Computed values

According to HSE06 hybrid DFT, a Ga atom (bonded to 3 As at 2.46 to 2.51 Å and 1 Ga at 2.49 Å; bonded to the added Ga; 6.5 Å into the Al0.25Ga0.75As from the interface) at Ga on As's site (charge -1; spin moment 1 μB; 4.9 Å into the Al0.25Ga0.75As from the interface) in a stack of Al$_{0.25}$Ga$_{0.75}$As coherently grown on (001)-oriented GaAs (remark: one small model of the interface; the alloy is an ordered stand-in; not converged with the cell's size) has a ground-state IAO charge of Ga of 0.07 e.
At the HSE06 hybrid DFT level, a Ga atom (bonded to 3 As at 2.45 to 2.57 Å and 1 S at 2.52 Å; bonded to the added S; 2.6 Å into the In0.5Ga0.5As from the interface) at an As dangling bond (backed by one As, one Ga and one In) with S in place of the As (charge 0; 1.3 Å into the In0.5Ga0.5As from the interface) in a stack of Al$_{2}$O$_{3}$ on the As-terminated (001) face of In$_{0.5}$Ga$_{0.5}$As (remark: one small model of the interface; the alloy is an ordered stand-in) shows a ground-state IAO charge of Ga of 0.16 e.
According to HSE06 hybrid DFT, a Ga atom (bonded to 4 N at 1.84 to 1.96 Å; 1.8 Å from the defect's centre; 1.5 Å into the GaN from the interface at the N face (000-1) of GaN) at an N dangling bond (backed by three Ga) (charge -1; 0.9 Å into the GaN from the interface at the N face (000-1) of GaN) in a stack of Si3N4 on the polar faces of GaN (remark: one small model of the interface) has a ground-state IAO charge of Ga of 0.83 e.
At the HSE06 hybrid DFT level, a Ga atom (bonded to 3 N at 1.86 to 1.87 Å; 2.4 Å from the defect's centre; 4.3 Å into the GaN from the interface at the N face (000-1) of GaN) at an N vacancy (charge +3; 3.6 Å into the GaN from the interface at the N face (000-1) of GaN) in a stack of Al$_{0.25}$Ga$_{0.75}$N coherently grown on (0001)-oriented GaN (remark: one small model of the interface; the alloy is an ordered stand-in) shows a ground-state IAO charge of Ga of 0.88 e.